First-principles data

Cu2SiGeO6 in Pmm2 / rev-vdW-DF2 (remark: doubtful: the cells may be in different spin or electronic states, so their differences needn't come from the stated change) / E_mix (ref. CuSiO3 and CuGeO3, both Pmma): 18.46 meV per atom